Calculated properties

crystal	method	remark	result
amorphous Zr0.35Ta0.28Nb0.27Ge0.1O2.27	r2SCAN+rVV10	a learned potential made the glass; this method failed its lab check; its conductivities tend to be low	Allen–Feldman thermal conductivity κ_AF at T = 100 K 0.406 W/m·K; Allen–Feldman thermal conductivity κ_AF at T = 150 K 0.562 W/m·K; Allen–Feldman thermal conductivity κ_AF at T = 200 K 0.673 W/m·K; Allen–Feldman thermal conductivity κ_AF at T = 250 K 0.753 W/m·K; Allen–Feldman thermal conductivity κ_AF at T = 400 K 0.888 W/m·K; Allen–Feldman thermal conductivity κ_AF at T = 500 K 0.932 W/m·K
amorphous As18Ge16P7Se59	r2SCAN+rVV10	a learned potential made the glass; this method failed its lab check; its conductivities tend to be low	Allen–Feldman thermal conductivity κ_AF at T = 100 K 0.130 W/m·K; Allen–Feldman thermal conductivity κ_AF at T = 150 K 0.139 W/m·K; Allen–Feldman thermal conductivity κ_AF at T = 200 K 0.143 W/m·K; Allen–Feldman thermal conductivity κ_AF at T = 250 K 0.145 W/m·K; Allen–Feldman thermal conductivity κ_AF at T = 400 K 0.147 W/m·K; Allen–Feldman thermal conductivity κ_AF at T = 500 K 0.148 W/m·K
amorphous Hf0.31Y0.29Zr0.26Al0.14O1.78	r2SCAN+rVV10	a learned potential made the glass; this method failed its lab check; its conductivities tend to be low	Allen–Feldman thermal conductivity κ_AF at T = 100 K 0.428 W/m·K; Allen–Feldman thermal conductivity κ_AF at T = 150 K 0.602 W/m·K; Allen–Feldman thermal conductivity κ_AF at T = 200 K 0.729 W/m·K; Allen–Feldman thermal conductivity κ_AF at T = 250 K 0.820 W/m·K; Allen–Feldman thermal conductivity κ_AF at T = 400 K 0.962 W/m·K; Allen–Feldman thermal conductivity κ_AF at T = 500 K 1.01 W/m·K
amorphous Ge0.1As0.17Se0.73	r2SCAN+rVV10	a learned potential made the glass; this method failed its lab check; its conductivities tend to be low	Allen–Feldman thermal conductivity κ_AF at T = 600 K 0.145 W/m·K
amorphous Ge0.3Sb0.16Te0.48Se0.06	r2SCAN+rVV10	a learned potential made the glass; this method failed its lab check; its conductivities tend to be low	Allen–Feldman thermal conductivity κ_AF at T = 100 K 0.145 W/m·K; Allen–Feldman thermal conductivity κ_AF at T = 150 K 0.152 W/m·K; Allen–Feldman thermal conductivity κ_AF at T = 200 K 0.154 W/m·K; Allen–Feldman thermal conductivity κ_AF at T = 250 K 0.155 W/m·K; Allen–Feldman thermal conductivity κ_AF at T = 400 K 0.157 W/m·K; Allen–Feldman thermal conductivity κ_AF at T = 500 K 0.157 W/m·K
amorphous C-B-Si (35 at.% B and 21 at.% Si, balance C, 2.629 g/cc)	r2SCAN+rVV10	a learned potential made the glass; this method failed its lab check; its conductivities tend to be low	Allen–Feldman thermal conductivity κ_AF at T = 600 K 1.93 W/m·K
amorphous silicon-carbon-hydrogen (20 at.% Si, 72 at.% C and 8 at.% H, 2.715 g/cc)	r2SCAN+rVV10	a learned potential made the glass; this method failed its lab check; its conductivities tend to be low	Allen–Feldman thermal conductivity κ_AF at T = 600 K 1.60 W/m·K
amorphous Si0.64C0.26O0.1 (2.358 g/cc)	r2SCAN+rVV10	a learned potential made the glass; this method failed its lab check; its conductivities tend to be low	Allen–Feldman thermal conductivity κ_AF at T = 100 K 0.385 W/m·K; Allen–Feldman thermal conductivity κ_AF at T = 150 K 0.548 W/m·K; Allen–Feldman thermal conductivity κ_AF at T = 200 K 0.649 W/m·K; Allen–Feldman thermal conductivity κ_AF at T = 250 K 0.712 W/m·K; Allen–Feldman thermal conductivity κ_AF at T = 400 K 0.802 W/m·K; Allen–Feldman thermal conductivity κ_AF at T = 500 K 0.827 W/m·K
amorphous In0.48Zn0.26Zr0.26O1.5	r2SCAN+rVV10	a learned potential made the glass; this method failed its lab check; its conductivities tend to be low	Allen–Feldman thermal conductivity κ_AF at T = 600 K 0.958 W/m·K
amorphous Hf75Ti16Sr9 oxide	r2SCAN+rVV10	a learned potential made the glass; this method failed its lab check; its conductivities tend to be low	Allen–Feldman thermal conductivity κ_AF at T = 100 K 0.395 W/m·K; Allen–Feldman thermal conductivity κ_AF at T = 150 K 0.547 W/m·K; Allen–Feldman thermal conductivity κ_AF at T = 200 K 0.663 W/m·K; Allen–Feldman thermal conductivity κ_AF at T = 250 K 0.748 W/m·K; Allen–Feldman thermal conductivity κ_AF at T = 400 K 0.887 W/m·K; Allen–Feldman thermal conductivity κ_AF at T = 500 K 0.929 W/m·K
amorphous As0.15Te0.34Se0.51	r2SCAN+rVV10	a learned potential made the glass; this method failed its lab check; its conductivities tend to be low	Allen–Feldman thermal conductivity κ_AF at T = 100 K 0.130 W/m·K; Allen–Feldman thermal conductivity κ_AF at T = 150 K 0.135 W/m·K; Allen–Feldman thermal conductivity κ_AF at T = 200 K 0.137 W/m·K; Allen–Feldman thermal conductivity κ_AF at T = 250 K 0.138 W/m·K; Allen–Feldman thermal conductivity κ_AF at T = 400 K 0.140 W/m·K; Allen–Feldman thermal conductivity κ_AF at T = 500 K 0.140 W/m·K
amorphous As0.17Te0.13Se0.58S0.12	r2SCAN+rVV10	a learned potential made the glass; this method failed its lab check; its conductivities tend to be low	Allen–Feldman thermal conductivity κ_AF at T = 100 K 0.124 W/m·K; Allen–Feldman thermal conductivity κ_AF at T = 150 K 0.129 W/m·K; Allen–Feldman thermal conductivity κ_AF at T = 200 K 0.131 W/m·K; Allen–Feldman thermal conductivity κ_AF at T = 250 K 0.132 W/m·K; Allen–Feldman thermal conductivity κ_AF at T = 400 K 0.134 W/m·K; Allen–Feldman thermal conductivity κ_AF at T = 500 K 0.134 W/m·K
amorphous Ta0.48Ti0.27La0.25O2.12	r2SCAN+rVV10	a learned potential made the glass; this method failed its lab check; its conductivities tend to be low	Allen–Feldman thermal conductivity κ_AF at T = 100 K 0.373 W/m·K; Allen–Feldman thermal conductivity κ_AF at T = 150 K 0.510 W/m·K; Allen–Feldman thermal conductivity κ_AF at T = 200 K 0.610 W/m·K; Allen–Feldman thermal conductivity κ_AF at T = 250 K 0.683 W/m·K; Allen–Feldman thermal conductivity κ_AF at T = 400 K 0.804 W/m·K; Allen–Feldman thermal conductivity κ_AF at T = 500 K 0.843 W/m·K
amorphous Ta65Al35 oxide	r2SCAN+rVV10	a learned potential made the glass; this method failed its lab check; its conductivities tend to be low	Allen–Feldman thermal conductivity κ_AF at T = 100 K 0.367 W/m·K; Allen–Feldman thermal conductivity κ_AF at T = 150 K 0.503 W/m·K; Allen–Feldman thermal conductivity κ_AF at T = 200 K 0.602 W/m·K; Allen–Feldman thermal conductivity κ_AF at T = 250 K 0.675 W/m·K; Allen–Feldman thermal conductivity κ_AF at T = 400 K 0.803 W/m·K; Allen–Feldman thermal conductivity κ_AF at T = 500 K 0.846 W/m·K
amorphous Sn0.71Ga0.29O1.86	r2SCAN+rVV10	a learned potential made the glass; this method failed its lab check; its conductivities tend to be low	Allen–Feldman thermal conductivity κ_AF at T = 100 K 0.440 W/m·K; Allen–Feldman thermal conductivity κ_AF at T = 150 K 0.590 W/m·K; Allen–Feldman thermal conductivity κ_AF at T = 200 K 0.694 W/m·K; Allen–Feldman thermal conductivity κ_AF at T = 250 K 0.768 W/m·K; Allen–Feldman thermal conductivity κ_AF at T = 400 K 0.884 W/m·K; Allen–Feldman thermal conductivity κ_AF at T = 500 K 0.919 W/m·K
amorphous C-Si (22 at.% Si, balance C, 2.014 g/cc)	r2SCAN+rVV10	a learned potential made the glass; this method failed its lab check; its conductivities tend to be low	Allen–Feldman thermal conductivity κ_AF at T = 600 K 1.30 W/m·K
amorphous In0.18Ge0.3Te0.52	r2SCAN+rVV10	a learned potential made the glass; this method failed its lab check; its conductivities tend to be low	Allen–Feldman thermal conductivity κ_AF at T = 100 K 0.147 W/m·K; Allen–Feldman thermal conductivity κ_AF at T = 150 K 0.153 W/m·K; Allen–Feldman thermal conductivity κ_AF at T = 200 K 0.156 W/m·K; Allen–Feldman thermal conductivity κ_AF at T = 250 K 0.157 W/m·K; Allen–Feldman thermal conductivity κ_AF at T = 400 K 0.158 W/m·K; Allen–Feldman thermal conductivity κ_AF at T = 500 K 0.159 W/m·K
amorphous Ti0.63Al0.2La0.17O1.81	r2SCAN+rVV10	a learned potential made the glass; this method failed its lab check; its conductivities tend to be low	Allen–Feldman thermal conductivity κ_AF at T = 100 K 0.464 W/m·K; Allen–Feldman thermal conductivity κ_AF at T = 150 K 0.684 W/m·K; Allen–Feldman thermal conductivity κ_AF at T = 200 K 0.848 W/m·K; Allen–Feldman thermal conductivity κ_AF at T = 250 K 0.966 W/m·K; Allen–Feldman thermal conductivity κ_AF at T = 400 K 1.16 W/m·K; Allen–Feldman thermal conductivity κ_AF at T = 500 K 1.22 W/m·K
amorphous As46Te54	r2SCAN+rVV10	a learned potential made the glass; this method failed its lab check; its conductivities tend to be low	Allen–Feldman thermal conductivity κ_AF at T = 600 K 0.132 W/m·K
amorphous Sb0.52Te0.14Se0.21S0.13	r2SCAN+rVV10	a learned potential made the glass; this method failed its lab check; its conductivities tend to be low	Allen–Feldman thermal conductivity κ_AF at T = 600 K 0.162 W/m·K
amorphous Si-C (41 at.% C, balance Si, 2.474 g/cc)	r2SCAN+rVV10	a learned potential made the glass; this method failed its lab check; its conductivities tend to be low	Allen–Feldman thermal conductivity κ_AF at T = 600 K 1.09 W/m·K
amorphous Si0.67Zr0.18Al0.15O1.93	r2SCAN+rVV10	a learned potential made the glass; this method failed its lab check; its conductivities tend to be low	Allen–Feldman thermal conductivity κ_AF at T = 100 K 0.407 W/m·K; Allen–Feldman thermal conductivity κ_AF at T = 150 K 0.560 W/m·K; Allen–Feldman thermal conductivity κ_AF at T = 200 K 0.666 W/m·K; Allen–Feldman thermal conductivity κ_AF at T = 250 K 0.743 W/m·K; Allen–Feldman thermal conductivity κ_AF at T = 400 K 0.881 W/m·K; Allen–Feldman thermal conductivity κ_AF at T = 500 K 0.931 W/m·K
amorphous Si0.25Te0.4Se0.35	r2SCAN+rVV10	a learned potential made the glass; this method failed its lab check; its conductivities tend to be low	Allen–Feldman thermal conductivity κ_AF at T = 100 K 0.104 W/m·K; Allen–Feldman thermal conductivity κ_AF at T = 150 K 0.110 W/m·K; Allen–Feldman thermal conductivity κ_AF at T = 200 K 0.114 W/m·K; Allen–Feldman thermal conductivity κ_AF at T = 250 K 0.116 W/m·K; Allen–Feldman thermal conductivity κ_AF at T = 400 K 0.119 W/m·K; Allen–Feldman thermal conductivity κ_AF at T = 500 K 0.119 W/m·K
amorphous Ge0.58Si0.42O2	r2SCAN+rVV10	a learned potential made the glass; this method failed its lab check; its conductivities tend to be low	Allen–Feldman thermal conductivity κ_AF at T = 100 K 0.394 W/m·K; Allen–Feldman thermal conductivity κ_AF at T = 150 K 0.501 W/m·K; Allen–Feldman thermal conductivity κ_AF at T = 200 K 0.565 W/m·K; Allen–Feldman thermal conductivity κ_AF at T = 250 K 0.608 W/m·K; Allen–Feldman thermal conductivity κ_AF at T = 400 K 0.684 W/m·K; Allen–Feldman thermal conductivity κ_AF at T = 500 K 0.712 W/m·K